According to LDA on r2SCAN+rVV10 geometries, an MFM capacitor at V = 0 (film: Pca21 Hf$_{0.5}$Zr$_{0.5}$O$_{2}$ (001), both electrodes: TiN (111) with Ti termination) (8 cation planes thick, ordered alloy, rock-salt TiN strained to fit the film, abrupt single-domain model, polarization counted from cubic fluorite, polarized from bottom to top, with one added H atom in the bottom electrode, one per 79 Å², neutral cell) (remark: not checked against measurements; the film became distorted at an interface) has an E$_{f}$ of the added H vs. H$_{2}$ at 0 K (uncorrected) of 1.69 eV.
According to PBEsol with a finer k-mesh on r2SCAN+rVV10 geometries, a shorted capacitor of wurtzite Al0.67Sc0.33N (0001) between Ti-ended TiN(111) electrodes (8 cation planes thick, ordered alloy with zigzag chains of the rarer cation, rock-salt TiN strained to fit the film, abrupt single-domain model, polarized from bottom to top, with one added H atom in the top electrode, one per 55 Å², neutral cell) (remark: not checked against measurements; the electrode is strained by up to 5.6%) has an E$_{f}$ of the added H vs. H$_{2}$ at 0 K (uncorrected) of 2.53 eV.